Calculated properties

| formula | functional | Ni-C distance (reacting bond in the first reactant) [Å] | Ni-C Mayer bond order (reacting bond in the first reactant) | Hirshfeld charge on the Ni in the first reactant [e] | H-Br distance (reacting bond in the second reactant) [Å] | H-Br Mayer bond order (reacting bond in the second reactant) |
|---|---|---|---|---|---|---|
| gas-phase protolysis Ni(CH2CHCH2)Cp + HBr → NiCpBr + CH3CHCH2 | ωB97X-D3(BJ) | 1.94 | 1.96 | 0.10 | 1.42 | 0.99 |